{"formula": "MgHgTe2", "sg": "I-42d", "xc": "PET-OMat-S (machine-learned potential)", "formation energy [eV/atom]": -0.51}